Calculated properties

initially bare bixbyite In2O3(111), after adsorbing 3.4 HF per nm², 1.78 nm² cell
functional: r2SCAN+rVV10
remark: a rebuilt layer, which a real surface needn't reach; from a provisional projection
mean ICOHP per F-In bond, added F with 2 In neighbors: -3.02 eV
ICOBI bond index of the F–In bonds, averaged over added F with In coordination number 2: 0.30